First-principles data

Task: estimate the r2SCAN+rVV10 result for the (11-1) face of InGa3S5 (space group P1, no. 1).
Answer: γ_surf 0.51 J/m2

Q: What does r2SCAN give for the (111) face of antifluorite Na2O?
A: The γ_surf is 0.42 J/m2.